Computed values

## clean (001) face of TiSi$_2$ in the C54 structure, surface Ti atom (bonded to H and 8 Si, and to C and Al of the adsorbate; 0.1 Å above the adsorbate-free surface's top heavy atom) beside reacted AlMe2Cl (inserted into a surface bond), at a coverage of 0.64/nm²
r2SCAN on r2SCAN+rVV10 geometries results
remark: the thin slab distorts; the surface is metastable, as it has a lower form; other products may be lower
atoms-in-molecules (AIM) charge on Ti in the ground state: 1.30 e
final-state Bader charge of Ti, including the core-hole charge: 0.90 e

## pristine TiN(100), surface Ti atom (bonded to 5 N, and to N of the adsorbate; 0.1 Å below the adsorbate-free surface's top heavy atom; one of 2 alike) beside the adsorbed product of the step Hf(NEtMe)4 → Hf(NEtMe)3* + NEtMe*, at a coverage of 0.86/nm²
r2SCAN on r2SCAN+rVV10 geometries results
remark: the product may have lower forms
atoms-in-molecules (AIM) charge on Ti in the ground state: 1.77 e
final-state Bader charge of Ti, including the core-hole charge: 1.39 e
range of initial-state Ti 2p3/2 core-level shifts among like atoms (max − min): 0.07 eV